Computed values

Task: estimate the ωB97M-V//ωB97X-D3(BJ) result for the gas-phase dissociative electron attachment e⁻ + Si(nPr)(OMe)3 → Si(OMe)3 + nPr⁻ (remark: not checked against measurements).
Answer: thermochemical onset at 0 K 4.15 eV

Q: What does scalar-relativistic LDA give for an isolated system of one neutral indium atom and one neutral hafnium atom (energies in the center-of-mass system, classical scattering by the repulsive branch of the lowest state identified) (remark: not checked against measurements)?
A: The transport cross section at 100 eV is 5.38 Å², the transport cross section at 300 eV is 3.45 Å², the transport cross section at 1000 eV is 2.00 Å² and the transport cross section at 3000 eV is 1.13 Å².

Q: What does HSE06 give for a fluorine–vacancy defect pair (F_O–V_Zr) in ordered Hf0.5Zr0.5O2 (Pc) (ordered phase of the alloy, minimum-energy defect configuration at each q) (remark: its two charges lie on unlike sites or axes; not checked against measurements)?
A: The Fermi level above E_V at which the stable charge state changes between -1 and -3, for a hydrostatic volume change of -1.5% is 1.746 eV, the Fermi level above E_V at which the stable charge state changes between -1 and -3, for a hydrostatic volume change of +1.5% is 1.701 eV, the (-1/-3) charge transition level above the VBM at -2% biaxial strain in the (001) plane is 1.788 eV, the (-1/-3) charge transition level above the VBM at +2% biaxial strain in the (001) plane is 1.660 eV, the thermodynamic transition level ε(-1/-3) relative to the valence band maximum, uniaxial stress along [100] giving -1% strain is 1.743 eV and the thermodynamic transition level ε(-1/-3) relative to the valence band maximum, uniaxial stress along [100] giving +1% strain is 1.704 eV.

Task: estimate the ωB97X-D3(BJ) result for gaseous VCl3(NHMe)⁺ (singlet, cation of: trichloro(methylamido)vanadium) (remark: the ion is at best metastable).
Answer: shortest center-to-ligand V-Cl distance 2.054 Å, largest V–Cl separation between centre and ligand 2.078 Å, d(V–N) 1.733 Å, smallest Cl–V–Cl bond angle 109 deg, maximum bond angle θ(Cl-V-Cl) 113 deg and smallest ∠(Cl–V–N) 107 deg

Q: What does HSE06 on r2SCAN geometries give for a Zn atom (bonded to 4 O; 3.81 Å from the defect) at interstitial H (charge -1; as H on metal; nearest metals Zn at 1.7 Å, Zn at 1.8 Å, In at 2.6 Å, In at 2.9 Å and Ga at 3.0 Å) in amorphous In-Ga-Zn oxide (In:Ga:Zn = 5:1:6) (remark: such values missed their lab check; a learned potential made the glass; usually not the lowest form at this charge)?
A: The ⁶⁷Zn NQCC (C_Q) is -20.4 MHz.

Q: What does r2SCAN on r2SCAN+rVV10 geometries give for an O atom (bonded to N) of intact adsorbed N2O on pristine surface of amorphous InGaZnO4 (θ = 0.86 nm⁻²) (remark: one small patch, and a learned potential made the glass; less sure, as electrons probably drifted into a level that the hole pulls down)?
A: The atoms-in-molecules (AIM) charge on O with the core vacancy present and its charge counted is -0.21 e and the Bader electrons gained by the adsorbate upon core-hole creation (overestimates the charge transfer) is 0.34.

Q: What does r2SCAN give for a boron–vacancy defect pair (B_Si–V_N) in beta-silicon nitride (charge +2, on the N site with 3 Si at 1.73 Å, atom: B with 3 N at 1.47 to 1.50 Å, part of the defect)?
A: The ground-state Bader charge of B is 2.22 e.

Q: What does transition-state theory on r2SCAN+rVV10 give for the reaction O-MoCl4* + iPrOH → O-MoCl3(OiPr)* + HCl (co-reactant's ligand exchange; following O-H* + MoCl5 → O-MoCl4* + HCl; the grafted Mo is bonded to one O of the surface) on SiO2(101) surface (α-cristobalite) bearing 4.9 OH/nm² as single silanols (1.63 nm² slab cell) (remark: this method missed its lab check on barriers; the products lie above the transition state)?
A: The base-10 logarithm of the rate constant (s⁻¹) at 100 °C, with the adsorbed state as the initial state is 3.2, the base-10 logarithm of the rate constant (s⁻¹) at 200 °C, with the adsorbed state as the initial state is 5.1, the base-10 logarithm of the rate constant (s⁻¹) at 300 °C, with the adsorbed state as the initial state is 6.4 and the base-10 logarithm of the rate constant (s⁻¹) at 400 °C, with the adsorbed state as the initial state is 7.3.

Task: estimate the PBE0-D3(BJ) result for gaseous VCl3(NHtBu).
Answer: central-atom-to-ligand V-Cl distance 2.154 Å, central-atom-to-ligand V-N distance 1.783 Å, central V atomic charge from intrinsic atomic orbitals 1.20 e and Q_Bader of the central V 1.89 e

Q: What does RPBE ΔSCF on r2SCAN+rVV10 geometries give for an I atom (bonded to 3 Cu of the surface; one of 2 alike) of reacted I2 (split into 2 × I (on Cu)) on bare Cu(111) (coverage 1.14 per nm²) (remark: its lab check passed, but had no case like this; other products may be lower)?
A: The BE(I 3d5/2) relative to the Fermi edge with single-line experimental calibration is 619.47 eV.

Q: What does a collision-limit estimate on PBE0-D3(BJ) give for the gas-phase reaction VO(NH2)3 → VO(NH2)2 + NH2 (remark: not checked against measurements)?
A: The maximum possible log10 k∞ at 200 °C, k∞ in s⁻¹ is -13.7, the maximum possible log10 k∞ at 300 °C, k∞ in s⁻¹ is -8.1 and the maximum possible log10 k∞ at 400 °C, k∞ in s⁻¹ is -4.2.

Task: estimate the transition-state theory on r2SCAN+rVV10 result for the reaction MoCl4* + H2 → MoHCl3* + HCl on TiN(111), with a full layer of O in the places of the next N, and H on one O in three, carrying the product of O-H* + MoCl5 → O-MoCl4* + HCl (surface cell area 0.93 nm², p = 10 Pa) (remark: not checked against measurements; a higher saddle may lie on the way; an unconfirmed saddle; from a constrained structure, not a true saddle; the precursor's own reaction is doubtful).
Answer: log10 of the reaction probability per impingement at T = 250 °C -11.1

Q: What does r2SCAN with semicore states give for a Zn atom (bonded to 4 O at 1.95 to 2.17 Å) in In-Ga-Zn oxide (amorphous, 1:1:2 metal atomic ratio) (undefected host, quenched structure no. 6) (remark: such values missed their lab check; a learned potential made the glass)?
A: The ⁶⁷Zn NQCC (C_Q) is 31.7 MHz.

Task: estimate the PBE0-D3(BJ) result for the gas-phase reaction AlFI2 → AlF + I2 (remark: not checked against measurements).
Answer: reaction enthalpy Δ_rH at T = 298 K 331.1 kJ/mol and Δ_rS(298 K, 1 bar) 127 J/(mol K)

Task: estimate the r2SCAN+rVV10 result for ZrCl4 on the bare ruthenium (0001) surface (adsorbed as the whole molecule, 0.99 per square nanometre).
Answer: energy cost of deforming the surface to its adsorbed geometry 0.27 eV, molecular deformation energy on adsorption 2.91 eV, interaction energy of the deformed adsorbate and surface -6.42 eV, nonlocal dispersion component of E_ads -0.89 eV, adsorption ΔZPE 0.01 eV and highest-frequency harmonic mode of the adsorbate 285 cm⁻¹

Q: What does LAK on r2SCAN geometries give for a Zn atom (bonded to 4 O; 3.75 Å from the defect) at interstitial H (charge -1; as a hydroxyl; nearest metals Zn at 2.4 Å, Zn at 2.7 Å, In at 2.7 Å, In at 2.7 Å and In at 2.8 Å) in amorphous In-Ga-Zn oxide (In:Ga:Zn = 1:3:6) (remark: such values missed their lab check; a learned potential made the glass; metals trap two of the electrons, and in HSE06 such forms are almost never as stable as charge +1; includes a lasting rearrangement of the glass)?
A: The ⁶⁷Zn NQCC (C_Q) is -24.9 MHz.